At the r2SCAN meta-GGA level, Pb3TeO4I2 (space group Amm2) shows a hole effective mass along [010] of 0.86 m0, an effective hole mass parallel to a of 1.0 m0 and an effective hole mass along the crystallographic c axis of 2.7 m0. According to r²SCAN+rVV10, CsInBr3 (space group No. 2) has a hole eff. mass (2° from [101]) of 0.86 m0, a hole eff. mass (23° from [10−1]) of 10 m0 and an effective mass of holes at 11° to the ac-plane normal of 23 m0.